First-principles data

| Crystal | Space group | Theory | Result |
|---|---|---|---|
| Sr3HfGe2O9 | P-3m1 | r2SCAN meta-GGA | calculated maximum bandgap in the neighbourhood of the Fermi energy 3.205 eV; calculated energy gap between occupied and unoccupied states 3.205 eV |
| CaAg2S2 | P-3m1 | SevenNet-0 (machine-learned potential) | average volume per atom 21.2 Å3/atom |